Simulation summary

DFT (PBEsol) run on TiHfSi2 [P2_1/m, no. 11] finished: density of states within about 0.2 eV of the Fermi level = 0.289 states/eV per atom
DFT-LDA run on CoPdOSe [R3m, no. 160], (11-20) surface plane, 9.5 Å film finished: density of states within about 0.2 eV of the Fermi level = 0.728 states/eV per atom
DFT-LDA run on Al2CoRu [P2_1, no. 4], (001) surface plane, 9.3 Å film finished: density of states within about 0.2 eV of the Fermi level = 1.086 states/eV per atom
DFT (PBE) run on Mo2TiSi6 [C222, no. 21], (001) surface plane, 6.5 Å film finished: density of states within about 0.2 eV of the Fermi level = 0.585 states/eV per atom
r2SCAN meta-GGA run on Pt2Mo-type Ni2V, (001) surface plane, 11.3 Å film finished: density of states within about 0.2 eV of the Fermi level = 1.162 states/eV per atom
DFT (PBEsol) run on TiVO4 [Cmmm], (100) surface, 6.4 Å film (remark: doubtful) finished: density of states within about 0.2 eV of the Fermi level = 0.220 states/eV per atom, spin polarisation near the Fermi level = 94.02 %
DFT (PBE) run on hcp Ir [P63/mmc], (10-10) surface, 14.3 Å film finished: density of states within about 0.2 eV of the Fermi level = 1.392 states/eV per atom
r2SCAN+rVV10 run on Mo2W3, thin (100)-oriented layer, about 13 Å thick ({211} on the underlying cubic axes) finished: density of states within about 0.2 eV of the Fermi level = 0.705 states/eV per atom
DFT (PBEsol) run on Pt [Fm-3m] finished: density of states within about 0.2 eV of the Fermi level = 1.791 states/eV per atom, mean Fermi velocity = 4.367 10⁵ m/s
DFT (PBEsol) run on CoCuSn2 [P-3m1], (10-10) surface, 10.3 Å film finished: density of states within about 0.2 eV of the Fermi level = 0.725 states/eV per atom
optB88-vdW run on ZrTa2N3 [P-62m, no. 189] finished: density of states within about 0.2 eV of the Fermi level = 0.259 states/eV per atom
optB88-vdW run on TiZrSi4 [P2_1/m, no. 11], (010) surface plane, 7.3 Å film finished: density of states within about 0.2 eV of the Fermi level = 0.448 states/eV per atom